DFT results

DFT (r2SCAN) predicts that trigonal Al3As2Sb (P3m1, No. 156) has an elastic-constant Debye temperature T_D of 360.9 K.